Simulation summary

crystal, space group, case, theory, result
LiMgAlF6, P321, -, DD-r2SCANH, calculated Eg 14.7 eV
Ga2SnTe, I-42d, (110) surface, r2SCAN+rVV10, specific surface energy 0.6 J/m^2
MgHfTaN3, P-6m2, -, DFT-r2SCAN, r2SCAN resistivity of a square wire of width 8 nm at 300 K 70.8 μΩ-cm
Rb3P6N11, P4132, -, DFT-PBEsol, shear modulus 54 GPa; Young's modulus (Y) 126 GPa